Simulation summary

Formula; Symmetry; System; Method; Remark; Result
L21 FeCo2Ga; -; +1.6% biaxial strain in the (001) plane; r2SCAN meta-GGA; -; "crystal density 8.739 g/cm³; average nearest-neighbour interatomic distance 2.468 Å; d_min(Co–first shell) 2.468 Å; longest Co–X distance (X = first-shell neighbor) 2.468 Å; strain component in the direction normal to (001) -1.725 %"
PdSi2; Fm-3m, no. 225; -; vdW-DF-C09; -; enthalpy of formation -0.18 eV per atom
cubic cesium hafnium bromide; -; -; HSE06 hybrid DFT; -; V/N 38.2 Å³/atom
TlPbGaF6; P3, no. 143; -; r2SCAN meta-GGA; -; "lattice parameter along the a axis 5.713 Å; length of lattice vector c 4.990 Å; crystal density 7.009 g/cm³; average nearest-neighbour interatomic distance 2.050 Å"
MnAl5; P-62m, no. 189; -; DFT-LDA; without LO-TO splitting; highest optical phonon frequency at Γ 430 cm^-1
Ir2ZnGa; P4/mmm, no. 123; -; MACE-MPA-0 (machine-learned potential); without LO-TO splitting; highest optical phonon frequency at Γ 227 cm^-1
NaLiAu2F8; C2/m, no. 12; +2.4% biaxial strain in the (001) plane; HSE06 hybrid DFT; -; "longest F–X distance (X = first-shell neighbor) 1.932 Å; strain component in the direction normal to (001) -1.625 %"
cubic calcium metasilicate perovskite; Pm-3m, no. 221; +1.5% biaxial strain in the (110) plane; rigid-ion Morse (force field); without LO-TO splitting; highest optical phonon frequency at Γ 828 cm^-1